Computed values

wurtzite Zn0.67Mg0.33O with Si on 4.17% of the cation sites and compensating vacancies on 4.17% of the cation sites, stress-free, one quasi-random Zn28Mg16Si2O48 cell, single domain
functional: r2SCAN
remark: not checked against measurements
elastic constant C11: 185 GPa
elastic constant C12: 104 GPa
elastic constant C13: 88 GPa
elastic constant C33: 163 GPa
elastic constant C44: 42 GPa

gallium(III) nitride, fluorine–tin complex (F_i–Sn_Ga), charge +1, spin 1/2, about C1 symmetry, nucleus: N with 3 Ga at 1.89 to 1.95 Å and 1 F at 2.16 Å, with the most spin
functional: HSE06
isotropic ¹⁴N hyperfine coupling a: 32.2 MHz
axial ¹⁴N hyperfine coupling b (A∥ = a + 2b): 39.1 MHz
quadrupole coupling eQVzz/h of ¹⁴N: 4.08 MHz
field-gradient asymmetry η: 0.06
net spin on the atom (in its Voronoi cell): 0.811 electrons
net s spin on the atom (in its PAW sphere): 0.022 electrons

magnesia, vacancy–titanium complex (Vac_Mg–Ti_Mg), charge +2, spin 1, about C2v symmetry, nucleus: O with 6 Mg at 2.07 to 2.13 Å, 2.96 Å from the atom with the most spin, mean of 2 alike
functional: r2SCAN on HSE06 geometries
remark: HSE06, which gave the structure, may spread the hole too far; in a test radical the isotropic part was over 25% off the all-electron value
isotropic ¹⁷O hyperfine coupling a: -1.32 MHz
axial ¹⁷O hyperfine coupling b (A∥ = a + 2b): -2.48 MHz

uncovered (111) face of iridium, band of the bend of CH bonded to two C and Co (mixed with the C-C stretch of CH bonded to two C and Co; the highest in wavenumber of 6 such; 2 modes per cell) at the reacting site after the step CoCp(CO)2 → Co(C5H5)(CO)* + CO*, 1.0 nm² supercell
functional: rev-vdW-DF2
remark: not checked against measurements; the product may have lower forms
infrared intensity (per cell, field normal to the surface): 0.4 km/mol

gaseous RhCp(CO)(NMe3), name: carbonyl(cyclopentadienyl)(trimethylamine)rhodium
functional: G0W0@ωB97X-D3(BJ)//ωB97X-D3(BJ)
remark: not checked against measurements
binding energy of occupied level 19 (counted from the highest, with levels of like energy grouped): 17.2 eV
binding energy of occupied level 20 (counted from the highest, with levels of like energy grouped): 17.6 eV
binding energy of occupied level 21 (counted from the highest, with levels of like energy grouped): 17.6 eV
binding energy of occupied level 22 (counted from the highest, with levels of like energy grouped): 17.7 eV
binding energy of occupied level 23 (counted from the highest, with levels of like energy grouped): 20.5 eV
binding energy of occupied level 24 (counted from the highest, with levels of like energy grouped): 22.1 eV

reaction Hf(MeCp)2(CH3)* → Hf(MeCp)2* + CH3* on Hf/N-terminated HfN(100)
functional: r2SCAN+rVV10//rev-vdW-DF2
remark: the same calculation in rev-vdW-DF2 missed its lab check
activation barrier from the adsorbed reactant: 0.55 eV

2% biaxially compressed free-standing ML 2H-WS2 containing one Ti_W defect
functional: rev-vdW-DF2
remark: a lower bound, as the guest's own compounds aren't counted; not checked against measurements
formation energy when neutral (W-rich, with Ti from hcp Ti): -0.06 eV
formation energy when neutral (S-rich, with Ti from hcp Ti): -2.51 eV

an S vacancy with added 2 F near the interface of amorphous HfO2 on monolayer MoS2, 1.5 Å into the monolayer MoS2 from interface 1
functional: TASK
remark: one site in one model; one charge is only metastable; the same calculation in HSE06 missed its lab check
transition level above valence band of monolayer MoS2 (-1/-2): 2.12 eV
transition level above valence band of monolayer MoS2 (-2/-3): 2.50 eV

SnF4(001), top Sn atom (originally bonded to 6 F) carrying 2 THF, 1.65 nm² cell
functional: r2SCAN+rVV10
remark: a state may be metastable
Bader charge of the Sn atom: 2.81 e
total Bader charge of the ligands: 0.31 e
outward displacement of the Sn atom: 0.55 Å
length of the Sn atom's shortest bond to the surface: 2.07 Å
number of the Sn atom's remaining bonds to the surface: 5

SiIOH* → OH* + SiI* on Si-terminated Mo5Si3(110)
functional: rev-vdW-DF2
remark: the barrier may be too low, as DFT didn't follow the whole path
O-Si distance in the transition state (breaking bond): 2.74 Å
magnitude of the transition state's imaginary frequency (rigid slab): 16 cm-1
net Bader charge on the adsorbate in the transition state: -0.82 e
zero-point correction to the forward barrier: -0.02 eV

α-cristobalite SiO2(101) with 4.9 single silanols per nm², etch step (*CH2)2(*O)SiF + H(g) → (*CH2)(*O)SiHF + *CH2• (H• breaking the Si-C back bond, from the Si side; CH2 in place of two of the site's O neighbours), 1.63 nm² cell
functional: r2SCAN+rVV10
remark: this method missed its lab check on barriers; semilocal DFT tends to lower or remove radicals' barriers
activation barrier (from the adsorbed state): 0.65 eV
overall barrier (largest rise from any state to a later one): 0.65 eV

bimolecular oxidative-addition reaction between RuCl4(g) and HI(g) producing RuHCl4I(g)
functional: ωB97X-V
remark: spin-contaminated; a species has a lower, rearranged form
Hirshfeld charge on the Ru in the product: 0.48 e

RhAl in Pm-3m, Ru migration by the vacancy mechanism, starting from Ru on Al's site and a vacancy of Al, whose lowest pair has Ru moved to Rh's site
functional: r2SCAN
remark: this method missed its lab check; an upper bound
activation energy of diffusion at a fixed vacancy concentration: 2.04 eV

gaseous OsO2Cl, name: chlorodioxoosmium
functional: G0W0@ωB97X-D3(BJ)//ωB97X-D3(BJ)
remark: not checked against measurements
binding energy of occupied level 1 (counted from the highest, with levels of like energy grouped): 10.1 eV
binding energy of occupied level 2 (counted from the highest, with levels of like energy grouped): 10.3 eV
binding energy of occupied level 3 (counted from the highest, with levels of like energy grouped): 10.7 eV
binding energy of occupied level 4 (counted from the highest, with levels of like energy grouped): 12.8 eV
binding energy of occupied level 5 (counted from the highest, with levels of like energy grouped): 12.8 eV
binding energy of occupied level 6 (counted from the highest, with levels of like energy grouped): 13.1 eV

gaseous Zr(NMe2)3(SMe), name: tris(dimethylamido)(methanethiolato)zirconium
functional: binary-encounter-Bethe (BEB) theory on Hartree-Fock orbitals with an ωB97M-V threshold
remark: not checked against measurements
electron-impact ionization rate coefficient (Maxwellian electrons, kT = 2 eV): 1.3e-15 m³/s
electron-impact ionization rate coefficient (Maxwellian electrons, kT = 3 eV): 8.6e-15 m³/s
electron-impact ionization rate coefficient (Maxwellian electrons, kT = 5 eV): 4.9e-14 m³/s
electron-impact ionization rate coefficient (Maxwellian electrons, kT = 10 eV): 2.4e-13 m³/s

pre-abstraction complex for Al(C2H5)3 + H → Al(CH3CH)(C2H5)2 + H2 (gas phase), spin doublet
functional: PW6B95-D3(BJ)//ωB97X-D3(BJ)
remark: not checked against measurements
enthalpy at 298 K relative to the separated reactants: -80.6 kJ/mol